r²SCAN+rVV10 predicts that hydroxyl-terminated monoclinic-phase HfO2(-111) carrying 2.3 singly coordinated and 2.3 bridging OH groups per nm², after 4.6 OH groups per nm² were each replaced by one Cl (surface unit cell of 1.31 nm²) has a Q_Bader (mean) of added Cl bound to 2 Hf of -0.69 e and an average Cl-Hf distance for added Cl with 2 bonded Hf neighbors of 2.642 angstrom.
r²SCAN+rVV10 gives AlN(0001), with NH2 on three in four of the top Al atoms and NH3 on the rest, after adsorbing 4.0 HF per nm² (1.00 nm² cell) (remark: the polar slab has an unscreened field) a Q_Bader (mean) of added H bound to 1 N of 0.39 e and an average H-N distance for added H with 1 bonded N neighbors of 1.023 angstrom.
r²SCAN+rVV10 predicts that a rearranged form of amorphous Al2O3 with F, after adsorbing 3.6 HF per nm² (1.11 nm² cell) (remark: a rebuilt layer, which a real surface needn't reach; one patch of a glass that a learned potential made) has a Q_Bader (mean) of added H bound to 1 O of 0.66 e and an average H-O distance for added H with 1 bonded O neighbors of 0.986 angstrom.
r²SCAN+rVV10 predicts that Si(110), H-capped at every top Si atom, with Br in place of 2.4 H per nm² (surface unit cell of 1.25 nm²) has a Q_Bader (mean) of added Br bound to 1 Si of -0.69 e and an average Br-Si distance for added Br with 1 bonded Si neighbors of 2.256 angstrom.